Simulation summary

When Rb2TaSBr5 (space group I4mm) (on the lattice of Cs2TaSBr5) is calculated with CAM-B3LYP, the calculated E_gap is 5.88 eV.